Calculated properties

BaPd2Al [Pmmn] by DFT (r2SCAN) → reflectance at 450 nm 43 %, reflectance at 550 nm 54 %, reflectance at 633 nm 65 %, reflectance at 650 nm 66 %
RhPtGaAl [P4mm] by DFT (r2SCAN) → reflectance at 450 nm 39 %, reflectance at 550 nm 44 %, reflectance at 633 nm 56 %, reflectance at 650 nm 58 %
Sr3Pd4Zn2 [C2/m] by DFT (r2SCAN) → reflectance at 450 nm 43 %, reflectance at 550 nm 49 %, reflectance at 633 nm 53 %, reflectance at 650 nm 54 %
Sr2AgHg [Amm2] by DFT (r2SCAN) → reflectance at 450 nm 49 %, reflectance at 550 nm 66 %, reflectance at 633 nm 70 %, reflectance at 650 nm 71 %
Zn4Ga2Al3 [P3m1] by DFT (r2SCAN) → reflectance at 450 nm 93 %, reflectance at 550 nm 93 %, reflectance at 633 nm 93 %, reflectance at 650 nm 93 %
Ti6PtGa [Pm-3] by DFT (r2SCAN) → reflectance at 450 nm 51 %, reflectance at 550 nm 60 %, reflectance at 633 nm 70 %, reflectance at 650 nm 72 %
ZrIrPdZn [F-43m] by DFT (r2SCAN) → reflectance at 450 nm 42 %, reflectance at 550 nm 41 %, reflectance at 633 nm 47 %, reflectance at 650 nm 49 %
ZrTi2Nb [P4/mmm] by DFT (r2SCAN) → reflectance at 450 nm 50 %, reflectance at 550 nm 50 %, reflectance at 633 nm 53 %, reflectance at 650 nm 55 %
LaMg5Rh6 [Cmmm] by DFT (r2SCAN) → reflectance at 450 nm 53 %, reflectance at 550 nm 57 %, reflectance at 633 nm 59 %, reflectance at 650 nm 59 %
CaIr2Al10 [Cmcm] by DFT (r2SCAN) → reflectance at 450 nm 63 %, reflectance at 550 nm 61 %, reflectance at 633 nm 60 %, reflectance at 650 nm 60 %
AgGa4 [Cmcm] by DFT (r2SCAN) → reflectance at 450 nm 77 %, reflectance at 550 nm 74 %, reflectance at 633 nm 70 %, reflectance at 650 nm 70 %
Ba3Rh4In2 [C2/m] by DFT (r2SCAN) → reflectance at 450 nm 53 %, reflectance at 550 nm 50 %, reflectance at 633 nm 50 %, reflectance at 650 nm 51 %
Ir2Ge3 [R-3c] by DFT (r2SCAN) → reflectance at 450 nm 47 %, reflectance at 550 nm 46 %, reflectance at 633 nm 47 %, reflectance at 650 nm 46 %
Hf4SnC3 [P6_3/mmc] by DFT (r2SCAN) → reflectance at 450 nm 46 %, reflectance at 550 nm 49 %, reflectance at 633 nm 52 %, reflectance at 650 nm 53 %
Mg2Ag3 [C2/m] by DFT (r2SCAN) → reflectance at 450 nm 71 %, reflectance at 550 nm 63 %, reflectance at 633 nm 71 %, reflectance at 650 nm 77 %
VMoB2 [Amm2] by DFT (r2SCAN) → reflectance at 450 nm 45 %, reflectance at 550 nm 54 %, reflectance at 633 nm 56 %, reflectance at 650 nm 56 %